DFT results

cubic PdHg (001) [P2_13], 13.0-Å-thick slab; HSE; DOS near EF (about ±0.2 eV): 0.220 states/eV per atom
NbAu4 [R-3m]; DFT-LDA; DOS near EF (about ±0.2 eV): 0.494 states/eV per atom